Simulation summary

| Formula | Symmetry | System | Theory | Remark | Defect formation energy [eV] |
|---|---|---|---|---|---|
| Ag<sub>9</sub>In<sub>2</sub>Bi | P4/mmm | V<sub>In</sub><sup>0</sup> defect, 24-atom host supercell, chemical potentials taken from the elemental phases | GGA-PBEsol | - | 1.27 |
| MnFe6Ga | P-6m2 | neutral He interstitial, 24-atom cell, from the pure elements | r2SCAN meta-GGA | doubtful: it includes the strain energy of another functional's geometry | 5.15 |